DFT results

Task: estimate the LDA result for Li₅PS₄Cl₂ in Amm2, orthorhombic (+0.75% uniaxial strain along [010]).
Answer: CBM effective mass 1.18 mₑ